First-principles data

| Crystal | Symmetry | System | Functional | Lattice thermal conductivity along the a axis within a single 100 nm grain [W/(m·K)] | Intragranular κ<sub>lat</sub> along the b axis (grain size 100 nm) [W/(m·K)] | Grain-interior phonon thermal conductivity parallel to c at 100 nm grain size [W/(m·K)] |
|---|---|---|---|---|---|---|
| GaAl4P5 | Imm2 | at 600 K | DFT-r2SCAN | 13 | 6.4 | 8.4 |
| AuScO<sub>2</sub> | R-3m, No. 166 | calculated at 300 K | DFT-r2SCAN | 10 | 10 | 12 |